First-principles data

vdW-DF3-opt2 gives B19 MoRh (+1% biaxial strain in the (100) plane) a density of states within about 0.2 eV of the Fermi level of 0.839 states/eV per atom and a mean Fermi velocity of 4.801 10⁵ m/s.
MS1 gives FrK2Hg3Sb2 (R-3m) a density of states within about 0.2 eV of the Fermi level of 0.927 states/eV per atom.